Computed values

a single Ge adatom on monolayer MoSe2 by r2SCAN+rVV10 (remark: this method missed its lab check on barriers; functionals disagree on its spin) → hopping diffusion barrier in the easiest direction 0.214 eV
isolated Ru adatom on monolayer WS₂ under 3% biaxial tensile strain by r2SCAN+rVV10 (remark: this method missed its lab check on barriers) → hopping diffusion barrier in the easiest direction 0.963 eV
single Co adatom on the Cu(111) surface alloy with 25 at.% Au in the outermost layer by r2SCAN+rVV10 (remark: not checked against measurements; the added element's arrangement is assumed) → hopping diffusion barrier in the easiest direction 0.294 eV
Co single adatom on graphene, 1.5% biaxial stretch by r2SCAN+rVV10 (remark: this method missed its lab check on barriers; functionals disagree on its spin) → hopping diffusion barrier in the easiest direction 0.111 eV